Calculated properties

HSE06-D3//r2SCAN+rVV10 predicts that dicobalt hexacarbonyl tert-butylacetylene adsorbed on bare GaN(10-10) (associative (non-dissociative) adsorption at 0.55 nm⁻²) (remark: not checked against measurements; at best metastable, as a reacted form is lower in r2SCAN+rVV10) has an E_ad (negative values indicate attraction to the surface) of -4.32 eV.
DD-PBE0 on HSE06 geometries gives Ca on Si's site in 4H-SiC in P63mc (4H polytype, charge 0, spin 1, on the quasi-cubic site of Si, about Cs symmetry, nucleus: Si with 4 C at 1.85 to 1.88 Å, 1.85 Å from the atom with the most spin, mean of 2 alike) a Voronoi atomic spin population ρ of 0.002 electrons.
transition-state theory on RPBE with PBEsol's prefactor predicts that a single adatom of Bi at a step of type A (square microfacet) on Hf(0001) (remark: the same calculation in r2SCAN+rVV10 missed its lab check on barriers; the slab's magnetism may be an artefact) has a step-down hop rate per path at 25 °C of 4.1 s⁻¹, a step-down hop rate per path at 100 °C of 780 s⁻¹, a step-down hop rate per path at 250 °C of 310000 s⁻¹ and a step-down hop rate per path at 400 °C of 8.6e+06 s⁻¹.
HISS predicts that the point defect N_{O} in A-La2O3 (net magnetization 0 μB (q = +1), 1 μB (q = 0), metastable geometry for q = +1) (remark: one charge is never the lowest (negative U); a lower electronic state was found; the host also self-traps holes; such values missed their lab check) has an optical ionization energy (vertical) for hole detrapping from charge +1 of 1.42 eV.
DFT (PBEsol) predicts that the band of the rock of CH3 bonded to Al (2 modes per cell) at the reacting site after the step O-H* + O-AlMe2* → (O)2AlMe* + CH4 (earlier: AlMe3 monomer binds at O-H and loses Me as CH4) on a-InGaZnO4 terminated by OH at an areal density of 6.9 nm⁻² (in-plane cell area of 1.2 nm²) (remark: such values missed their lab check in r2SCAN+rVV10; one small patch, and a learned potential made the glass; another conformer than in r2SCAN+rVV10; the product may have lower forms) has an intensity-weighted ⟨ν̃_harm⟩ of 666 1/cm.
DFT (r2SCAN) gives cubic SrTiO3 (Pm-3m) with Ce on 6.25% of the Ti sites (1.0×10²¹ cm⁻³) (periodic array of neutral dopants, at the undoped r2SCAN lattice, no spin-orbit coupling) (remark: the same calculation in HSE06 missed its lab check; forms that distort the whole host were lower) a theoretical change in the gap between the host-like VBM and CBM on doping of 0.094 eV.
LC-ωPBE-D3(BJ)/SMD//B3LYP-D4 predicts that the attack of HF on SiF3-OSn(OH)3 (a cluster representing tin silicate) that breaks the Si–O bond in water (microsolvated by 3 extra waters, 1 mol/L etchant, associative route) (remark: this method missed its lab check; the metal has fewer neighbors than in many solids, so may react far more easily than its film; the metal may hold too few waters; forms with a further bridge, which can be much lower, were left out) has a Δ‡G at 25 °C (greatest increase from the reactants or any preceding local minimum) of 32.1 kJ mol⁻¹ and a decadic logarithm of the Eyring–Polanyi rate per bond in s⁻¹ at 25 °C with etchant at 1 mol dm⁻³ of 7.2.
DFT (r2SCAN) gives a Zn atom (bonded to 4 O at 1.91 to 2.08 Å) in amorphous multicomponent oxide with In, Ga and Zn cations in a mole ratio of 1:1:4 (melt-quench model no. 5, without defects) (remark: such values missed their lab check; a learned potential made the glass) a ⁶⁷Zn NMR quadrupolar coupling parameter C_Q of 23.8 MHz and an electric field gradient asymmetry parameter of 0.65.
DD-r2SCAN predicts that the Li_{i}–C_{O} pair in α-quartz SiO2 in P3_221, trigonal (net magnetization 1 μB (q = +2), 2 μB (q = +1), metastable geometry for q = +2) (remark: one charge is never the lowest (negative U); it has rearranged away from the named sites; the pair isn't bound at some charges; one vibration describes it poorly; such values missed their lab check) has a Huang–Rhys factor in charge state +2, starting from the geometry of charge state +1 of 56, an effective phonon frequency ħΩ for charge state +2 in the +2/+1 configuration coordinate diagram of 28 meV, a Huang–Rhys factor in charge state +1, starting from the geometry of charge state +2 of 30, an effective phonon frequency ħΩ for charge state +1 in the +2/+1 configuration coordinate diagram of 31 meV and an emission FWHM at 0 K for electron capture in charge state +2 of 0.54 eV.
DFT (r2SCAN) gives a regular Si-Si bond with added F near the interface of SiO2 on Si0.75Ge0.25(001) strained to Si (at a depth of 1.5 Å in the Si0.75Ge0.25 from interface 1) (remark: one site in one model; the passivant doesn't stay bonded at the defect; the defect moves or rebonds away from this site; its depth differs with its charge; not checked against measurements) a F passivation (binding) energy vs. interstitial F at 8.4 Å depth in Si0.75Ge0.25, E_F − E_VBM = 0 in Si0.75Ge0.25, positive if bound of 1.59 eV, a binding energy (positive if bound) relative to interstitial F 8.4 Å into the Si0.75Ge0.25, Fermi level at mid-gap of Si0.75Ge0.25 of 1.87 eV and an E_bind(F) w.r.t. F_i 8.4 Å into Si0.75Ge0.25, positive if bound, E_F at CBM(Si0.75Ge0.25) of 1.82 eV.
ωB97X-D3(BJ) predicts that the gas-phase abstraction by Cl from the nickel complex Ni(tmeda)Cl2, yielding Ni(CH3N(CH3)CH2CHN(CH3)CH3)Cl2 and HCl (tmeda: tetramethylethylenediamine) (remark: spin-contaminated) has a reaction entropy change ΔS at 298 K and a pressure of 1 bar of 39.8 J/(mol K) and a ZPE contribution to the enthalpy of reaction of -18.6 kJ mol⁻¹.
r2SCAN+rVV10 predicts that a freestanding HfO2 membrane with (001) faces and 6 cation layers, derived from the monoclinic P21/c polymorph (2×1 cell, bare, 1 Ta on Hf sites and 1 N on O sites per 53 Å² cell, dopants in the second cation layer) (remark: not checked against measurements; the k-mesh can miss a band edge) has an ionization energy (IE) on the side nearer the dopant atoms of 7.18 eV, an IP (far surface) of 7.40 eV, an electron affinity (EA) at the face closest to the dopants of 3.21 eV, an E_vac − E_CBM at the far surface of 3.44 eV and a theoretical E_gap (counting any surface states) of 3.96 eV.
TASK on r2SCAN geometries gives the 3C polytype of SiC (F-43m) with selenium substituting for 3.12% of the silicon at a dopant density of 1.5×10²¹ cm⁻³ (ordered doping, neutral -43m-symmetry centers, lattice parameters constrained to undoped r2SCAN values, excluding spin-orbit coupling) (remark: the same calculation in HSE06 missed its lab check; another form is close in energy, and other methods may prefer it) a theoretical change in the gap between the host-like VBM and CBM on doping of -0.123 eV.
DFT (r2SCAN) predicts that an O atom (bonded to 4 In; 3.45 Å from the defect) at an O vacancy with one H 2.4 Å away (charge -1; as H on metal; the missing O was bonded to 2 In, 1 Ga and 1 Zn; the metals nearest to the vacant site are In at 1.5 Å, In at 1.8 Å, Zn at 2.6 Å, Ga at 2.9 Å and Zn at 3.7 Å) in amorphous multicomponent oxide with In, Ga and Zn cations in a mole ratio of 5:1:3 (remark: not checked against measurements; a learned potential made the glass; it may ionize in a larger cell; metals trap two of the electrons, and in HSE06 such forms are almost never as stable as charge +1; without the cell's charged background, about 0.2 eV higher per unit of positive charge; with the core hole its sign may differ) has an initial-state contribution to the O 1s binding energy shift from the average over O atoms in the defect-free film of 0.21 eV and an initial-state O 1s core-level binding energy shift relative to the same atom in the defect-free structure of -0.05 eV.
DFT (r2SCAN) predicts that oxygen vacancy with incorporated chlorine near the interface between amorphous HfO2 and the amorphous SiO2 beneath it (5.5 Å into the a-HfO2 from interface 1) (remark: one site in one model; shallow levels aren't counted; includes a wider rearrangement of the stack; its depth differs with its charge) has a stable charge state at the a-HfO2 VBM of 1 e and a q(E_F = E_CBM), a-HfO2 of -1 e.
DFT (PBEsol) gives the band of the symmetric W-F stretch of F bonded to Ru and W (one mode per cell) at the reacting site before the step WF4* → WF3* + F* (earlier: WF6 dissociates at its bond to F, then the fragment gives F to the face) on clean (0001) surface of ruthenium (in-plane cell area of 1.0 nm²) a mean length of the bonds involved in the stretch of 1.941 Å.
ωB97M-V without VV10//ωB97X-D3(BJ) gives gaseous GeMe3(dmp) (name: (3-dimethylaminopropyl)trimethylgermane) (remark: not checked against measurements) a mean electronic polarisability at zero frequency of 20.9 Å^3.
ωB97X-D3(BJ) gives the transition state of the gas-phase protolysis Ta(OH)3Br2 + H2O → Ta(OH)4Br + HBr (singlet path, step 2 of 2) a r_H–Br (bond formed during the reaction) of 1.62 Å and a H-Br Mayer bond order (bond formed by the reaction) of 0.68.
PBEsol ΔSCF on r2SCAN+rVV10 geometries predicts that a C atom (bonded to N and 3 C; one of 2 alike) of intact adsorbed SiH2(NHtBu)2 on hydroxyl-covered monoclinic ZrO2(-111) with a bridging OH density of 4.5 × 10¹⁴ cm⁻² (surface coverage 0.75 nm⁻²) (remark: its lab check passed, but had no case like this; a bond of the surface opens) has a C 1s binding energy (referenced to the vacuum level of the adsorbate-free surface, calibrated to one measured line) of 290.73 eV.
HSE06 ΔSCF on r2SCAN+rVV10 geometries predicts that a C atom (bonded to 3 H and Al; one of 2 alike) of intact adsorbed AlMe2(OiPr) on bare GaAs (110) substrate (surface coverage 0.74 nm⁻²) (remark: not checked against measurements) has a ΔE_B(C 1s) relative to gaseous Me2AlOiPr (reference C bound to 3 H and Al) of -1.39 eV.
optB88-vdW//rev-vdW-DF2 predicts that the reaction Si3H8* → SiH3SiH2* + SiH3* on Si-terminated IrSi(011) (axes b < a < c) precovered with 5.1 F per nm² (1.57 nm² cell) (remark: the same calculation in rev-vdW-DF2 missed its lab check on clean surfaces' barriers; a bond is so stretched that an adsorbate may be little more than its pieces; the surface itself rearranges; only an estimate, as no saddle converged; further bonds break past the saddle) has a transition-state energy relative to the separately adsorbed products of 2.78 eV.
harmonic transition-state theory on optB88-vdW//rev-vdW-DF2 predicts that the reaction SiCl2N(C(CH3)(NCH(CH3)2))(CH(CH3)2)* → SiClN(C(CH3)(NCH(CH3)2))(CH(CH3)2)* + Cl* on Ni/Si-terminated NiSi(010) (axes b < a < c) (remark: the same calculation in rev-vdW-DF2 missed its lab check on barriers) has a decadic logarithm of the forward rate coefficient in s⁻¹ at 200 °C of 10.5, a decadic logarithm of the forward rate coefficient in s⁻¹ at 300 °C of 10.9, a decadic logarithm of the forward rate coefficient in s⁻¹ at 400 °C of 11.2 and a log10(k_rev/s⁻¹) at 300 °C, per site at unit coverages of 7.3.
DFT (r2SCAN) gives a suspended (11-20)-oriented film, 3.06 nm in thickness, of WC in P-6m2, hexagonal (at 300 K, for charge transport in the [1-100] direction in a slab of 21 atomic planes) (remark: not checked against measurements; magnetic here, unlike the bulk, perhaps spuriously; functionals differ widely on its moments) a G_ball/W (ΔE_F = -0.2 eV) of 13.1 G₀/nm, a G_ball/W (ΔE_F = -0.1 eV) of 12.1 G₀/nm, a G_ball/W (ΔE_F = +0.1 eV) of 9.34 G₀/nm and a G_ball/W (ΔE_F = +0.2 eV) of 9.31 G₀/nm.
PBEsol ΔSCF on r2SCAN+rVV10 geometries gives a surface Al atom (bonded to 5 O; 2.4 Å below the adsorbate-free surface's top heavy atom) beside reacted BCl3 (split into BCl2 (on Al and O) and Cl (on Al)) on bare a-Al2O3 (surface coverage 0.90 nm⁻²) (remark: its lab check passed, but had no case like this; one small patch, and a learned potential made the glass; other products may be lower) an Al 2p3/2 binding energy shift relative to the substrate peak of 0.06 eV.